First-principles data

## Tm3Pt2Ga9 [Immm], (100) surface
DFT-r2SCAN results
work function: 4.16 eV

## Ti14W4B4C17 [R-3m], (0001) face
DFT-r2SCAN results
work function: 6.53 eV

## Hg4Ti2Te3S [P-3m1], (0001) face
DFT-r2SCAN results
work function: 5.76 eV

## ErPdGa2 [Cmcm], (112) surface
DFT-r2SCAN results
work function: 4.06 eV

## Sc2TaN3 [P63/mmc], (10-12) face
DFT-r2SCAN results
work function: 3.32 eV

## FeNi5Ge3 [P63/mcm], (10-10) face
DFT-r2SCAN results
work function: 4.85 eV

## eta-MgZn2 [P63/mmc], (10-12) face
DFT-r2SCAN results
work function: 3.76 eV

## Nb2Co2AlSb [P-4m2], (112) surface, no spin
DFT-r2SCAN results
work function: 4.22 eV

## TiCuSi [Pnma], (1 0 1) face
DFT-r2SCAN results
work function: 3.90 eV

## Ho2ScHfRe4Os4 [P3m1], (11-20) face
DFT-r2SCAN results
work function: 4.10 eV

## Ti4Mo3Co [R-3m], (11-20) face
DFT-r2SCAN results
work function: 4.48 eV

## ThAuH [Cmcm], (1 0 1) face
DFT-r2SCAN results
work function: 3.48 eV

## IrCu2Zn [Cmcm], (1 0 0) face
DFT-r2SCAN results
work function: 4.78 eV

## TiFeSi2 [Pbam], (0 2 1) face
DFT-r2SCAN results
work function: 4.57 eV

## La4FeCo3Si4 [P-42m], (0 0 1) face
DFT-r2SCAN results
work function: 2.17 eV

## Zr2Al5Ge [Cmmm], (0 0 1) face
DFT-PBEsol results
work function: 3.99 eV

## Zr3SiC [Cmcm], (0 1 0) face
DFT-r2SCAN results
work function: 4.51 eV

## CsHf2B6 [Pbcm], (100) surface
DFT-r2SCAN results
work function: 2.03 eV

## W2Be3Si [P63/mmc], (11-20) surface
DFT-r2SCAN results
work function: 4.92 eV

## FeRh [P4/nmm], (102) surface
DFT-r2SCAN results
work function: 4.76 eV

## Co5Ge [P-3m1], (12-32) face
DFT-r2SCAN results
work function: 4.38 eV

## LuCu [Cmcm], (101) surface
DFT-r2SCAN results
work function: 3.56 eV

## NiIrP6 [Pmmn], (1 0 0) face
DFT-r2SCAN results
work function: 5.28 eV

## Ac3GaO [Pm-3m], (1 0 0) face
DFT-r2SCAN results
work function: 2.50 eV

## ScNi [Cmcm], (0 1 0) face, no spin
DFT-r2SCAN results
work function: 3.23 eV

## YPt4Zn [F-43m], (1 0 0) face
DFT-PBEsol results
work function: 5.00 eV

## Ta3Co20B6 [Fm-3m], (1 1 1) face
DFT-r2SCAN results
work function: 4.64 eV

## Ti2Cu2O [P-3m1], (01-11) surface
DFT-r2SCAN results
work function: 3.57 eV

## Na2Th2Ir5Si5 [P4/nmm], (0 0 1) face
DFT-r2SCAN results
work function: 2.89 eV

## Zr3Ge2C2 [R-3m], (0001) surface
DFT-r2SCAN results
work function: 5.07 eV

## Ti9N7 [C2/m], (1 0 -1) face
DFT-r2SCAN results
work function: 3.07 eV

## NaTa3N4 [P63/mmc], (0001) face
DFT-r2SCAN results
work function: 2.71 eV